First-principles data

r2SCAN+rVV10 gives a shorted capacitor of polar (Pca21) Hf0.5Zr0.5O2 (001) between Si-ended CoSi2(001) electrodes (8 cation planes thick, ordered alloy, fluorite-type CoSi2 strained to fit the film, abrupt single-domain model, polarization counted from cubic fluorite, with 1/2 F added for each outermost cation at its top interface, polarized toward the top interface, at the interface that the polarization points away from) (remark: not checked against measurements; the electrode is strained by up to 5.1%) an areal density of contacts from the film's O to the electrode's Si of 7.6 per nm², a shortest length of contacts from the film's O to the electrode's Si of 1.68 Å, a mean length of contacts from the film's O to the electrode's Si of 1.68 Å, an areal density of contacts from the film's Zr to the electrode's Si of 11.4 per nm², a shortest length of contacts from the film's Zr to the electrode's Si of 3.15 Å and a mean length of contacts from the film's Zr to the electrode's Si of 3.31 Å.